Simulation summary

Y4RhTeSe2 [P2/m] | r²SCAN+rVV10 | N_4d(E_F) of Y in states/(eV·Y atom) 0.97 | N_4d(E_F) of Rh in states/(eV·Rh atom) 0.30 | N_5s(E_F) of Te in states/(eV·Te atom) 0.008 | N_5p(E_F) of Te in states/(eV·Te atom) 0.098 | N_4p(E_F) of Se in states/(eV·Se atom) 0.084
Rh1 Ru1 Sc6 [I4/mmm] | r²SCAN | N_3d(E_F) of Sc in states/(eV·Sc atom) 0.54 | N_4d(E_F) of Ru in states/(eV·Ru atom) 0.18 | N_4d(E_F) of Rh in states/(eV·Rh atom) 0.18